We ran DFT (r2SCAN) on P on Si's site with added H near the interface of SiO2 on the polar faces of 4H-SiC (5.8 Å into the 4H-SiC from interface 1, the Si face, (0001), of 4H-SiC against SiO2) (remark: one site in one model; the passivant doesn't stay bonded at the defect; not checked against measurements) and found that its energy to release H into an interstitial site 7.0 Å into 4H-SiC, Fermi level at the 4H-SiC valence-band maximum is -0.38 eV, its dissociation energy to interstitial H 7.0 Å inside the 4H-SiC, Fermi level at the middle of the 4H-SiC band gap is 0.24 eV and its binding energy (bound if positive) versus interstitial H at a depth of 7.0 Å in 4H-SiC, Fermi energy at the CBM of 4H-SiC is 0.42 eV.